Computed values

| Formula | Case | Functional | Remark | Result |
|---|---|---|---|---|
| amorphous oxide of Ga and Zn in the atomic ratio 2:1 | O atom (of a hydroxyl; neighbours Ga at 1.91 Å (which has 3 O), Zn at 1.98 Å (4 O); H at 0.966 Å; 0.97 Å from the defect) at interstitial H (charge -1; as a hydroxyl; nearest metals Zn at 2.3 Å, Ga at 2.5 Å, Ga at 3.1 Å, Zn at 3.4 Å and Ga at 3.4 Å) | r2SCAN ΔSCF | a learned potential made the glass; metals trap two of the electrons; without the cell's charged background, about 0.2 eV higher per unit of positive charge | O 1s core-level shift (CLS) from the mean O binding energy in the pristine film 0.33 eV |
| W(110)/a-Al2O3/W(110) (+6.2 O/nm²) | O atom (bonded to 3 Al at 1.70 to 1.86 Å; 2.7 Å from the defect's centre; 3.3 Å into the amorphous Al2O3 from the electrode's outer plane) at interstitial O (1.4 Å outside the electrode's outer plane) in a stack | PBEsol ΔSCF on r2SCAN geometries | atoms' shifts narrowly missed their lab check; one small model of the interface; the stack has a lower, rebuilt form; the shift's zero is unsure by a few tenths of an eV | ΔEB(O 1s) relative to the mean EB 3 to 5.5 Å from the metal in amorphous Al2O3 without the defect -0.33 eV; O 1s initial-state BE shift relative to the average for atoms between 3 and 5.5 Å from the metal in pristine amorphous Al2O3 -0.42 eV; O 1s core-level shift due to final-state effects, taking as reference the mean line 3 to 5.5 Å from the metal in the defect-free amorphous Al2O3 layer 0.09 eV |
| a-In–Ga–Zn–O with cation ratio In:Ga:Zn = 3:1:2 | O atom (neighbours Zn at 1.94 Å (which has 4 O), In at 2.08 Å (6 O), In at 2.21 Å (6 O), In at 2.28 Å (6 O); 2.69 Å from the defect) at interstitial H (charge -1; as H on metal; nearest metals In at 1.8 Å, Zn at 2.0 Å, Ga at 2.7 Å, In at 2.8 Å and Zn at 2.9 Å) | r2SCAN ΔSCF | not checked against measurements; a learned potential made the glass; usually not the lowest form at this charge; includes a lasting rearrangement of the glass; without the cell's charged background, about 0.2 eV higher per unit of positive charge | O 1s core-level shift (CLS) from the mean O binding energy in the pristine film -0.48 eV |
| amorphous oxide of In and Ga in the atomic ratio 1:5 | O atom (neighbours Ga at 1.81 Å (which has 4 O), Ga at 1.88 Å (5 O), In at 2.16 Å (5 O); 2.51 Å from the defect) at an O vacancy holding one H (charge -1; as H on metal; the missing O was bonded to 1 In and 2 Ga; nearest metals Ga at 1.3 Å, Ga at 2.0 Å, In at 2.2 Å, Ga at 3.5 Å and Ga at 3.6 Å) | r2SCAN ΔSCF | not checked against measurements; a learned potential made the glass; metals trap two of the electrons, and in HSE06 such forms are almost never as stable as charge +1; without the cell's charged background, about 0.2 eV higher per unit of positive charge | O 1s core-level shift (CLS) from the mean O binding energy in the pristine film -0.49 eV |
| ZnO(0001) (wurtzite, hydroxylated, 5.6 bridging OH/nm²) | O atom (in C9H21O3Ti; bonded to C and Ti, and to Zn of the surface) of the adsorbed product of the step O-H* + Ti(OiPr)4 → O-Ti(OiPr)3* + iPrOH, coverage 0.92 × 10¹⁴ cm⁻² | PBEsol ΔSCF on r2SCAN+rVV10 geometries | not checked against measurements; the slab has an unscreened polarization field; the product may have lower forms | ΔEB(O 1s) relative to O bonded to C and Ti in the free TTIP molecule -2.23 eV |
| hydroxylated (0001) surface of hexagonal La2O3 with 10.0 OH groups per nm² | surface O atom (bonded to H and 2 La, and to Al of the adsorbate; 0.2 Å above the adsorbate-free surface's top heavy atom) beside the adsorbed product of the step O-H* + AlCl3 → O-AlCl2* + HCl, coverage 0.83 × 10¹⁴ cm⁻² | HSE06 ΔSCF on r2SCAN+rVV10 geometries | its lab check passed, but had no case like this; one of several forms of this termination; the surface is metastable, as it has a lower form; the substrate's O line converged slowly; the product may have lower forms; a little less sure, as it converged slowly | O 1s binding energy shift relative to the substrate peak 3.79 eV |
| InGaZnO4 quenched into the amorphous state at 3 K ps⁻¹ | O atom (of a hydroxyl; neighbours Zn at 1.90 Å (which has 4 O), Zn at 1.95 Å (4 O), Zn at 2.03 Å (5 O); H at 1.032 Å; 1.03 Å from the defect) at interstitial H (charge +1; as a hydroxyl; nearest metals Zn at 2.3 Å, Zn at 2.4 Å, Zn at 2.5 Å, Ga at 2.6 Å and In at 2.9 Å) | LAK ΔSCF on r2SCAN geometries | a learned potential made the glass; includes a lasting rearrangement of the glass; without the cell's charged background, about 0.2 eV higher per unit of positive charge | O 1s core-level shift (CLS) from the mean O binding energy in the pristine film 1.15 eV |
| amorphous HfO2 on single-layer WS2 | O atom (bonded to 3 Hf at 2.09 to 2.18 Å; 1.1 Å from the defect's centre; 1.9 Å into the amorphous HfO2 from the interface) at an O vacancy (charge +2; 1.1 Å into the amorphous HfO2 from the interface) in a stack | HSE06 ΔSCF on HSE06+D3(BJ) geometries | atoms' shifts narrowly missed their lab check; one small model of the interface; atoms move off their sites; the defect has rebonded away from its first site | O 1s BE shift vs. the same atom without the defect 1.14 eV |
| hydroxylated α-Al2O3(1-102), with 4.1 terminal OH and 4.1 bridging OH per nm² | O atom (bonded to H and C, and to Al of the surface; donating an H bond to O) of intact adsorbed acetic acid, coverage 0.82 per nm² | HSE06 ΔSCF on r2SCAN+rVV10 geometries | not checked against measurements; a bond of the surface opens | ΔBE(O 1s) vs. O bonded to H and C in AcOH(g) -2.44 eV |
| HfO2 on the In-terminated (001) face of InAs | O atom (bonded to 1 Si at 1.68 Å and 2 Hf at 2.15 to 2.40 Å; bonded to the added Si; 1.3 Å into the amorphous HfO2 from the interface) at an In dangling bond (backed by two As and one O) with Si in place of the In (charge +1; spin moment 1 μB; 0.1 Å into the InAs from the interface) in a stack | HSE06 ΔSCF | atoms' shifts narrowly missed their lab check; one small model of the interface; the mean of any spin-split line | O 1s core-level shift with respect to the mean binding energy in the interior of a-HfO2 without the defect 0.65 eV |
| HfO2/Si(001) | O atom (bonded to 1 B at 1.33 Å and 1 Si at 1.66 Å with an angle of 145°; bonded to the added B; 0.3 Å into the Si from the interface) at a Si dangling bond (backed by two Si and one O) with B in place of the Si (charge 0; 1.1 Å into the Si from the interface) in a stack | PBEsol ΔSCF on HSE06 geometries | atoms' shifts narrowly missed their lab check; one small model of the interface; includes this model's interface dipole | O 1s core-level shift with respect to the mean binding energy in the interior of a-HfO2 without the defect 1.07 eV; initial-state part of ΔEB(O 1s) w.r.t. the mean EB of interior sites in amorphous HfO2 with the defect absent 1.00 eV; final-state shift ΔEFS(O 1s) vs. the mean line inside a-HfO2 without the defect 0.07 eV |
| amorphous oxide of In and Ga in the atomic ratio 2:1 | O atom (neighbours Ga at 1.91 Å (which has 6 O), Ga at 1.98 Å (5 O), In at 2.05 Å (5 O), In at 2.55 Å (6 O); 2.38 Å from the defect) at an O vacancy holding one H (charge -1; as H on metal; the missing O was bonded to 2 In and 1 Ga; nearest metals Ga at 1.9 Å, In at 2.1 Å, In at 2.3 Å, In at 3.2 Å and Ga at 3.3 Å) | LAK ΔSCF on r2SCAN geometries | not checked against measurements; a learned potential made the glass; metals trap two of the electrons, and in HSE06 such forms are almost never as stable as charge +1; without the cell's charged background, about 0.2 eV higher per unit of positive charge | O 1s core-level shift (CLS) from the mean O binding energy in the pristine film -0.14 eV |